First-principles data

formula; case; theory; remark; result
2D SiGeTe2 (SnS prototype), top Si+Te, bottom Ge+Te; after relaxation of an initially polar structure; PBEsol; "not checked against measurements; another form is lower than the polar one"; "VB edge position relative to E_vac on the upper side -3.912 eV; CB edge position vs. top vacuum level -3.505 eV"
Ga-Zn-O in the amorphous phase (Ga:Zn at. ratio 1:2); O atom (bonded to 1 Ga and 3 Zn at 1.85 to 2.15 Å), melt-quench model no. 3, without defects; r2SCAN; "such values missed their lab check; a learned potential made the glass"; "C_Q (e²qQ/h) of ¹⁷O -2.52 MHz; quadrupolar asymmetry parameter η_Q 0.63"
Ga-Zn-O in the amorphous phase (Ga:Zn at. ratio 5:1); "O atom (neighbours Ga at 1.84 Å (which has 4 O), Ga at 2.01 Å (4 O), Zn at 2.05 Å (5 O), Ga at 2.23 Å (5 O); 2.58 Å from the defect) at an O vacancy (charge +2; the missing O was bonded to 3 Ga; nearest metals Ga at 2.1 Å, Ga at 2.6 Å, Ga at 2.7 Å, Ga at 2.9 Å and Ga at 3.8 Å), spectral broadening 1 eV, measured ZnO peak used as the energy calibration standard"; r2SCAN with a full core hole; "such values missed their lab check; a learned potential made the glass; includes a lasting rearrangement of the glass"; "O K-edge absorption onset at a cross section of 0.25 Mb 532.27 eV; center of gravity of the O K-edge absorption from 528 to 548 eV 538.61 eV; energy of the 1st of 2 peaks in the oxygen K-edge X-ray absorption spectrum 534.6 eV; photon energy of O K-edge absorption peak 2 of 2 537.7 eV"
Ni(iPr-dad)2 adsorbed on Ni/Si-terminated NiSi(010) (axes b < a < c); iPr-dad: 1,4-diisopropyl-1,4-diazabutadiene; rev-vdW-DF2; -; "vibrational zero-point energy change accompanying adsorption 0.01 eV; q_Bader(ads) -1.44 e; ΔΦ_ads at an area of 1.73 nm² per adsorbate -1.27 eV; top harmonic vibrational frequency of the adsorbed species 3056 cm⁻¹"